Calculated properties

Calculations on Mg4La2PtLi in Amm2 with r2SCAN yield a ΔH_f of -0.38 eV/atom.